Computed values

Compound & Space group & System & Functional & Average displacement of first-nearest-neighbor atoms away from the defect site [Å] & Maximum host-atom displacement [Å] \\
\hline
tantalum niobium carbide TaNbC$_2$ & P3 & point defect V$_\text{Ta}$[0] (site 2 of 3), 36-atom cell & DFT-r2SCAN & 0.419 & 1.038 \\
K$_2$NaAlF$_6$ (dipotassium sodium hexafluoroaluminate) & Fm-3m & point defect V$_\text{K}$[0], 40-atom cell & DFT-r2SCAN & 0.092 & 0.109 \\
Ge6Si & C2/m & neutral Ge-on-Si antisite, 56-atom cell & DFT-PBE & 0.042 & 0.051 \\
InAlAsSb & Pmm2 & neutral Sb-on-Al antisite, 32-atom cell & DFT-PBE & 0.236 & 0.399 \\